Al3GeSe2 (P31m) by r²SCAN -> volume 24.4 Å³/atom
Ni4Ge3Si (P21/m), (001) surface, no spin by r²SCAN -> work function 4.54 eV
zinc beryllium sulfide (ZnBe2S3) (P61) by HSE -> calculated band gap 4.81 eV
barium lutetium tantalum oxide (Ba2LuTaO6) (I4/m) by r²SCAN -> formation energy -3.49 eV/atom
Zn2SnSiN4 (Pc), substitutional Al impurity at the Si site by the study of a defect in HSE06 (with r2SCAN+rVV10's lattice and size correction) -> defect's donor level by HSE06, below the conduction-band bottom 2.80 eV, defect's acceptor level by HSE06, above the valence-band top 0.42 eV, defect's deepest level by HSE06, from the nearer band edge 0.42 eV
manganese gold sulfide (MnAuS2) (R-3m) by r²SCAN -> density 6.53 g/cm³, energy above competing phases 12 meV/atom, cohesive energy 3.75 eV/atom, states at Fermi level 0.34 per eV per atom
γ-NaV2O5 by r²SCAN -> shear modulus 33 GPa, Young's modulus 84 GPa
SiS (P21/c) by HSE06+D3 -> magnetic moment 0.00 μB/atom